First-principles data

amorphous InGaZnO4 quenched at 270 K/ps, O atom (bonded to 2 In and 1 Zn; to 2 In, 1 Ga and 1 Zn without the defect; 2.74 Å from the defect) at an O vacancy (charge +2; the missing O was bonded to 1 In, 1 Ga and 1 Zn; nearest metals Ga at 1.7 Å, Zn at 2.4 Å, In at 2.9 Å, Zn at 3.1 Å and In at 3.6 Å) by DFT (r2SCAN) (remark: such values missed their lab check; a learned potential made the glass; the structure isn't a minimum in HSE06) -> oxygen-17 quadrupolar coupling C_Q 5.28 MHz, quadrupole asymmetry parameter η 0.45
a-InGaZnO (In:Ga:Zn = 1:3:2), O atom (neighbours Ga at 1.83 Å (which has 4 O), Zn at 1.92 Å (4 O), Zn at 1.92 Å (4 O); 3.5 Å from the defect) at an O vacancy (charge 0; the missing O was bonded to 2 In and 1 Ga; nearest metals Ga at 1.6 Å, In at 1.7 Å, In at 2.2 Å, Zn at 2.7 Å and Ga at 2.7 Å) by HSE06 on r2SCAN geometries (remark: such values missed their lab check; a learned potential made the glass) -> oxygen-17 quadrupolar coupling C_Q 5.09 MHz, quadrupole asymmetry parameter η 0.76